Task: estimate the DSH result for ScAl2N3 (space group P-6m2) (uniaxial strain ∥ [1-100]: -0.75%).
Answer: computed lowest direct band-gap energy E_dir 4.064 eV

Q: What does optPBE-vdW give for Mo2NiB2 (molybdenum nickel boride) (space group Immm) (remark: doubtful: it includes the strain energy of another functional's geometry)?
A: The formation energy is -0.44 eV per atom.

Task: estimate the DFT-PBEsol result for La2Hf2O5Se2 (space group I4/mmm).
Answer: static εr 16.0

Task: estimate the r2SCAN+D3(BJ) result for Ca2GeI6 (space group R-3m).
Answer: effective mass of electrons 0.38 m₀